First-principles data

| formula | symmetry | method | real part of the dielectric constant at a wavelength of 633 nm | dielectric loss factor ε″ at 633 nm wavelength |
|---|---|---|---|---|
| tetragonal Mg2ZnAl9 | P4/mmm, no. 123 | r2SCAN | -49 | 41 |